Simulation summary

Task: estimate the RPBE//r²SCAN+rVV10 result for the removal of one surface atom as Cu(g) on O/Cu(100) with 1.0 O atoms nm⁻² adsorbed on the originally clean surface (simulation cell with a 1.01 nm² cross-section parallel to the surface) (remark: not checked against measurements; an upper bound).
Answer: E_removal (easiest site found, any ligands from the surface) 3.43 eV

Q: What does rev-vdW-DF2 on r²SCAN+rVV10 geometries give for one Na atom on free-standing monolayer 1H-WSe2 with O in place of one Se of the upper face (remark: not checked against measurements)?
A: The Ea for penetration of the sheet from above, from the landing site is 5.68 eV and the activation energy for passing through the sheet from below, starting from the landing site is 5.22 eV.

Q: What does r²SCAN+rVV10 give for In-substituted Al₀.₇₅Sc₀.₂₅N in the layered hexagonal phase, kept flat, with In at 2.08% cation-site occupancy (σ = 0, single SQS configuration, Al₃₅Sc₁₂InN₄₈)?
A: The mean net Bader charge of Al is 2.51 e, the mean net Bader charge of Sc is 1.88 e, the mean net Bader charge of In is 1.63 e and the mean net Bader charge of N is -2.34 e.

Task: estimate the rev-vdW-DF2 result for NH₃* + Cl* -> NH₂* + HCl* on Co (0001) (remark: not checked against measurements).
Answer: energy of reaction with all species adsorbed separately 1.76 eV